Simulation summary

- MnCoGe in P63mc, temperature: 600: Boltzmann equation in PET-OMat, on a structure that the potential relaxed and DFT didn't mean width of the phonons, as a share of their frequency, at 600 K by the Boltzmann equation in a learned potential 5.99 %, share of the lattice thermal conductivity that is tunnelling between modes at 600 K by the Boltzmann equation in a learned potential 10.05 %, share of the heat-carrying phonons' scattering that is by four-phonon collisions at 600 K by the Boltzmann equation in a learned potential 18.9 %, free path beyond which half of the heat is carried at 600 K by the Boltzmann equation in a learned potential 4.8 nm